Calculated properties

[PBEsol+SOC] Pd2ZrYSb2 in P-3m1, #164: density of states within about 0.2 eV of the Fermi level = 0.624 states/eV per atom
[PET-OMAD-S (machine-learned potential)] AgS2 in Pa-3, #205: bulk modulus = 68 GPa